## Al substituting for Si at the coincidence interface of tetragonal MoSi2(110) with Ru(0001), one solute atom per 1.24 nm², matched at 7:19 surface cells, rotated by 4.2°, Ru strained by 1.6% and 1.3%
RPBE results
remark: the same calculation in r2SCAN missed its lab check; an idealized interface, with no sites tried inside the Ru; the conductor would break within itself first
effect of solute on work of separation, per solute atom, Rice-Wang (positive = cohesion-enhancing, negative = embrittling), MoSi₂-side fracture surface carrying the solute: -0.14 eV

## subsurface O_i in NiAl(100) (Al termination), 7 O adatoms per cell (10.6 nm⁻²), the most weakly bound one moved to its preferred subsurface site no deeper than 2.15 Å while the rest remain adsorbed
rev-vdW-DF2 results
remark: the layer reconstructs the surface, and other reconstructions may be lower; a whole plane shifted sideways, so it may depend on the slab's size; metastable, as a structure with a displaced host atom lies lower
height of the oxygen atom over the uppermost atoms of the pristine surface: 0.26 Å
O–Al NN distance: 1.80 Å
O–Ni NN distance: 1.95 Å
nearest-neighbor O–O distance between this atom and the rest of the layer: 2.41 Å
Bader charge of the oxygen atom: -1.60 e

## F diffusion along the coincidence interface of Mo(110) with Si-terminated 3C-SiC(111), 6:5 surface unit cells, twist angle 19.5°, in-plane strain in SiC of 2.3% and 0.2%
RPBE results
remark: the same calculation in r2SCAN missed its lab check; an idealized interface
E(substitutional F) − E(most stable F state there): 0.13 eV
energy difference between interstitial F and the most stable state of F there: 0.00 eV

## elementary step CH₃CH₂OH* → CH₃CH₂O* + H* on CH₂CHCH₂-covered Rh(111) with 3.0 preadsorbed CH₂CHCH₂ per nm², surface cell area 1.01 nm²
harmonic transition-state theory on RPBE//rev-vdW-DF2 results
remark: any barrier to entering the layer is left out
log10 γ (reaction probability per gas-phase collision with the surface, no blocking by the layer, 300 °C): -13.9